Calculated properties

rhombohedral VNbMoP₃ in R3, +0.8% biaxial strain in the (0001) plane
functional: GGA-PBEsol
volume: 14.4 Å^3/atom

rhombohedral Zr₂GeC in R3m
functional: r²SCAN
volume: 16.6 Å^3/atom

ScNb2Si in P4/mmm
functional: GGA-PBEsol
volume: 16.9 Å^3/atom

cubic ordered SrS₀.₇₅Se₀.₂₅ in Pm3̄m
functional: PET-MAD-S 1.6+D3(BJ) (machine-learned potential)
volume: 28.0 Å^3/atom